First-principles data

[LDA] YGaAl2N4 (No. 6), zinc incorporated on the gallium sublattice (Zn_Ga), 1 in every 4 substituted (remark: doubtful: it includes the strain energy of another functional's geometry): substitution energy = 2.23 eV
[AM05] SrAuAg (No. 62), lanthanum incorporated on the strontium sublattice (La_Sr), 1 in every 8 substituted (remark: doubtful: it includes the strain energy of another functional's geometry): substitution energy = 0.06 eV
[PET-OMat-S (machine-learned potential)] NbW3S3Se5 (No. 6), phosphorus incorporated on the sulfur sublattice (P_S) (site 2 of 3), 1 in every 6 substituted (remark: doubtful: it includes the strain energy of another functional's geometry): substitution energy = 1.29 eV
[PBEsol] Zn3Al2Sn3N8 (No. 81), scandium incorporated on the aluminum sublattice (Sc_Al) (site 2 of 2), 1 in every 4 substituted: substitution energy = -0.44 eV
[r²SCAN-L] Y6Zn5Sn (No. 12), nickel incorporated on the zinc sublattice (Ni_Zn) (site 2 of 3), 1 in every 10 substituted (remark: doubtful: it includes the strain energy of another functional's geometry): substitution energy = 0.16 eV
[MACE-MPA-0 (machine-learned potential)] MgGeAs2 (I-42d), Ga substituting for Mg, 1 in 8: substitution energy = 0.54 eV
[PBEsol] monoclinic lanthanum orthoniobate, yttrium incorporated on the lanthanum sublattice (Y_La), 1 in every 4 substituted: substitution energy = -0.05 eV
[LDA] In4AlPAs4 (No. 119), silicon incorporated on the arsenic sublattice (Si_As) (next to 2 Al and 2 In), 1 in every 12 substituted (remark: doubtful: it includes the strain energy of another functional's geometry): substitution energy = 1.74 eV
[PBEsol] In2Ga3Sb5 (F222), Se substituting for Sb (next to 4 In and 2 Sb), 1 in 15: substitution energy = -0.57 eV
[HSE06+D3(BJ)] HfSn2Se6 (No. 148), phosphorus incorporated on the selenium sublattice (P_Se), 1 in every 24 substituted (remark: doubtful: it includes the strain energy of another functional's geometry): substitution energy = 2.38 eV
[r²SCAN+D3(BJ)-ATM] Al6C3N2 (R-3m), Ti substituting for Al (next to 1 N), 1 in 24: substitution energy = 0.17 eV
[HSE06] MnPdCu4 (No. 216), magnesium incorporated on the manganese sublattice (Mg_Mn), 1 in every 4 substituted (remark: doubtful: it includes the strain energy of another functional's geometry): substitution energy = -0.35 eV
[PBEsol] ZnAl2SnN4 (No. 6), bismuth incorporated on the tin sublattice (Bi_Sn), 1 in every 4 substituted: substitution energy = 2.73 eV
[r2SCAN] rhombohedral potassium metaniobate, scandium incorporated on the niobium sublattice (Sc_Nb), 1 in every 7 substituted: substitution energy = 3.02 eV
[HSE06] RbSnSe2S (No. 2), phosphorus incorporated on the selenium sublattice (P_Se) (5-fold site), 1 in every 12 substituted (remark: doubtful: it includes the strain energy of another functional's geometry): substitution energy = 1.25 eV
[LDA] hexagonal InGaO3 (P63/mmc), Ca substituting for In, 1 in 6 (remark: doubtful: it includes the strain energy of another functional's geometry): substitution energy = -0.97 eV
[HSE06] MoSi7C8 (No. 119), germanium incorporated on the silicon sublattice (Ge_Si) (site 1 of 2), 1 in every 14 substituted (remark: doubtful: it includes the strain energy of another functional's geometry): substitution energy = 1.28 eV
[HSE06] Ruddlesden-Popper Sr2TiO4 (I4/mmm), Se substituting for O (next to 2 Ti), 1 in 20: substitution energy = 6.06 eV
[r²SCAN+SOC] Sr2PtNSb (No. 123), tin incorporated on the antimony sublattice (Sn_Sb), 1 in every 6 substituted: substitution energy = 1.11 eV
[PET-OMat-S+D3(BJ) (machine-learned potential)] NaSe2 (disodium tetraselenide) (No. 122), strontium incorporated on the sodium sublattice (Sr_Na) (site 1 of 2), 1 in every 16 substituted: substitution energy = -2.13 eV
[HSE06] Sc2GeSe4 (No. 160), bromine incorporated on the selenium sublattice (Br_Se) (site 1 of 4), 1 in every 16 substituted (remark: doubtful: it includes the strain energy of another functional's geometry): substitution energy = 0.23 eV
[MACE-MPA-0 (machine-learned potential)] Ag3Cu2 (No. 123), zinc incorporated on the silver sublattice (Zn_Ag) (next to 12 Ag), 1 in every 24 substituted: substitution energy = -0.10 eV
[r²SCAN+D3(BJ)-ATM] InGa7Se4S4 (No. 6), bismuth incorporated on the selenium sublattice (Bi_Se) (site 3 of 4), 1 in every 8 substituted: substitution energy = 2.50 eV
[PBEsol] ordered NbAs0.5P0.5 (No. 5), titanium incorporated on the niobium sublattice (Ti_Nb) (site 3 of 5), 1 in every 16 substituted (remark: doubtful): substitution energy = 0.01 eV